Simulation summary

Si(111), with one H on each top Si atom, etch step (*Si)3Si• + CF4(g) → (*Si)3SiF + CF3(g) (the dangling bond taking F from CF4), 1.15 nm² cell | transition-state theory on r2SCAN+rVV10 (remark: this method missed its lab check on barriers; semilocal DFT tends to lower or remove radicals' barriers) | log₁₀ of the barrier-crossing rate (s⁻¹ per free site) from the gas phase at 25 °C and 1 Torr: -16.0 | log₁₀ of the barrier-crossing rate (s⁻¹ per free site) from the gas phase at 250 °C and 1 Torr: -7.6 | log₁₀ of the barrier-crossing rate (s⁻¹ per free site) from the gas phase at 600 °C and 1 Torr: -2.9 | log₁₀ of the surface reaction rate constant k (s⁻¹) from the adsorbed state at 25 °C: -7.9
α-quartz SiO2(0001) with 9.7 F per nm², etch step (*O)2SiF2 + ClF3(g) → (*O)SiF3 + *OClF2 (ClF3 breaking the Si-O back bond), 1.44 nm² cell | transition-state theory on HSE06-D3(BJ)//r2SCAN+rVV10 (remark: r2SCAN+rVV10 missed its lab check on barriers; a lower path may exist) | log10 r (r in s⁻¹ per free site) from the gas phase at 1 Torr, 25 °C: -24.9 | log10 r (r in s⁻¹ per free site) from the gas phase at 1 Torr, 250 °C: -14.3 | log10 r (r in s⁻¹ per free site) from the gas phase at 1 Torr, 600 °C: -8.5 | log10 k (k in s⁻¹) at 25 °C, starting from the adsorbed state: -16.9 | log10 k (k in s⁻¹) at 250 °C, starting from the adsorbed state: -5.3